ωB97M-V without VV10//ωB97X-D3(BJ) gives gaseous SiS2 (name: silicon disulfide) (remark: not checked against measurements) a mean static electronic polarisability of 10.3 Å³.
ωB97M-V without VV10//ωB97X-D3(BJ) gives gaseous Ga(MeCp)Me (name: methyl(methylcyclopentadienyl)gallium) (remark: not checked against measurements) a mean static electronic polarisability of 17.5 Å³.
ωB97M-V without VV10//ωB97X-D3(BJ) gives gaseous ScCl2(SMe) (name: dichloro(methanethiolato)scandium) (remark: not checked against measurements) a mean static electronic polarisability of 14.6 Å³.
ωB97M-V without VV10//ωB97X-D3(BJ) gives gaseous ReO3(OH) (name: hydroxotrioxorhenium) (remark: not checked against measurements) a mean static electronic polarisability of 7.39 Å³.
ωB97M-V without VV10//ωB97X-D3(BJ) gives gaseous ZrCl(OMe)2 (name: chlorodimethoxozirconium) (remark: not checked against measurements) a mean static electronic polarisability of 14.9 Å³.
ωB97M-V without VV10//ωB97X-D3(BJ) predicts that gaseous W(CO)3(N2) (name: tricarbonyl(dinitrogen)tungsten) (remark: not checked against measurements) has a mean static electronic polarisability of 17.1 Å³.
ωB97M-V without VV10//ωB97X-D3(BJ) gives gaseous BMe2(NEt2) (name: (diethylamino)dimethylborane) (remark: not checked against measurements) a mean static electronic polarisability of 14.8 Å³.
ωB97M-V without VV10//ωB97X-D3(BJ) gives gaseous AlOF2 (name: difluorooxoaluminium) (remark: not checked against measurements) a mean static electronic polarisability of 3.56 Å³.